1. pair of neutral P and Cu atoms in vacuum, energetically most favorable electronic state identified: scalar-relativistic r2SCAN HOMO energy at 0.2 Å -4.08 eV, HOMO energy at 0.25 Å -4.75 eV, HOMO energy at 0.3 Å -4.25 eV, HOMO energy at 0.35 Å -3.49 eV, HOMO energy at 0.4 Å -6.41 eV, HOMO energy at 0.45 Å -6.34 eV